At the LAK on r2SCAN geometries level, an O atom (bonded to 2 Ga and 1 Zn; 2.82 Å from the defect) at interstitial H (charge +1; as a hydroxyl; nearest metals Zn at 2.4 Å, Zn at 2.6 Å, In at 2.7 Å, In at 2.7 Å and In at 2.8 Å) in a-InGaZnO (In:Ga:Zn = 2:2:1) (remark: such values missed their lab check; a learned potential made the glass) shows a nuclear quadrupole coupling constant C_Q of ¹⁷O of 5.35 MHz. According to HSE, an N dangling bond (backed by two Si) with O in place of the N near the interface of nitrided SiO2 on Si0.75Ge0.25(110) strained to Si (distance from interface 2 into the Si0.75Ge0.25: 0.2 Å) (remark: one site in one model) has a total spin magnetisation in charge state 0 of 0.00 μB, a d(O–Si), shortest bond of the O atom, q = 0 of 1.605 angstrom and an IAO partial charge on O (charge state 0) of -0.90 e. At the HSE level, Sc5Pt9Si7 [P-6, No. 174] (geometry optimized at the r²SCAN level) shows a ballistic-limit conductance per cross-sectional area, current crossing the (0001) plane of 0.146 ×10¹⁵ S/m², a ballistic-limit conductance per cross-sectional area, current crossing the (10-10) plane of 0.0825 ×10¹⁵ S/m², a ballistic-limit conductance per cross-sectional area, current crossing the (11-20) plane of 0.0831 ×10¹⁵ S/m² and a ballistic-limit conductance per cross-sectional area, current crossing the (10-11) plane of 0.138 ×10¹⁵ S/m². At the r2SCAN+rVV10 level, pseudomorphic Os on bare ZrN(100) (2 monolayers) shows a WF of 5.07 eV, a shortest adlayer–N(substrate) interatomic distance, first adlayer of 2.09 angstrom, a net Bader charge per atom of the first layer of -0.08 e, an absolute value of the Hirshfeld-projected spin moment per atom, top layer of 0.10 μB and an εd − EF (top layer) of -1.68 eV. At the PBE0-D3(BJ) level, gaseous Ni(PMe3)2 shows a dipole moment of the molecule, μ of 0.00 D, an ε_HOMO of -4.08 eV, a calculated ΔE_HOMO-LUMO of 3.82 eV, an E_ZPVE of 599.0 kJ mol⁻¹, a standard molar entropy at 298 K of 518 J/(mol K) and a strongest IR band position (harmonic) of 948 cm-1. According to PBEsol on r2SCAN+rVV10 geometries, Sc_Ga + Sc_Ga defect pair at the 180° domain wall parallel to (10-10) in hexagonal wurtzite GaN (IDB* zigzag wall, q = 0, defect sites (0.333, 0.667, 0) and (-0.333, 0.333, -0.5) in the paraelectric reference cell, 99 Å² of wall per defect, wall kept planar as it moves) (remark: not checked against measurements) has an overall activation energy for the domain wall to cross the defect, easier direction of 3.530 eV, an overall barrier to wall passage through the defect, higher-barrier direction of 3.555 eV and an activation energy for motion of an equal area of pristine domain wall of 3.305 eV. At the optB88-vdW//rev-vdW-DF2 level, scission of surface-bound CH3C(C)C(CH)CH3 into surface-bound CH3C(C)CCH3 and CH on Ru(0001) (remark: the same calculation in rev-vdW-DF2 missed its lab check) shows an intrinsic activation energy of the surface step, from the adsorbed reactant of 0.81 eV. At the r2SCAN + a Boltzmann size-effect model level, YPd [Cmcm, No. 63] (single-crystalline, (010) top surface, I ∥ [100], specularity parameter p = 0 at all surfaces) (remark: not checked against measurements; its bulk resistivity comes from a calculation that missed its lab check) shows a thin-film resistivity at 295 K and 5 nm thickness of 21.2 micro-ohm cm, a thin-film resistivity at 295 K and 10 nm thickness of 18.2 micro-ohm cm and a thin-film resistivity at 295 K and 20 nm thickness of 16.7 micro-ohm cm.